compound; space group; case; method; remark; surface energy per unit area [J m-2]
ScGaAl(010) surface; Pnma, #62; 8.1 Å thick; DFT (PBEsol); -; 1.5
CrCo₃(111) surface; Pm3̄m, #221; 8.0 Å thick; DFT (PBEsol); doubtful; 2.8
MgPt2Zn2Ga2; R-3m; (11-20) surface, 10.8 Å film; BEEF-vdW; doubtful: it includes the strain energy of another functional's geometry; 1.0
MgLa₂Y(100) surface; I4̄m2, #119; 4.9 Å thick; HSE06 hybrid DFT; doubtful: it includes the strain energy of another functional's geometry; 0.7